Computed values

r2SCAN predicts that C_O in fluorite CeO2 (remark: this charge state isn't settled) has a Bader charge on C for defect charge state q = +6 of 2.30 e, a Bader charge on C for defect charge state q = +4 of 1.18 e, a Bader charge on C for defect charge state q = +1 of 0.11 e and a Bader charge on C for defect charge state q = -2 of -1.31 e.